{"compound": "cubic titanium gold hydride Ti3AuH3", "space_group": "Pm-3n, #223", "method": "r²SCAN", "density of states at the Fermi energy including spin-orbit interaction [per eV per atom]": 0.34}
{"compound": "monoclinic barium iridium oxide Ba6IrO2", "space_group": "C2/c, #15", "method": "r²SCAN+rVV10", "density of states at the Fermi energy including spin-orbit interaction [per eV per atom]": 0.46}